- ordered HfSnS₃.₅Te₀.₅ [Cm], neutral tellurium interstitial, calculated in a cell of 24 atoms: r2SCAN meta-GGA largest shift of a host atom 0.169 Å
- Sn2S3Se [Ima2], neutral S interstitial, 24-atom cell: DFT (PBE) largest shift of a host atom 1.194 Å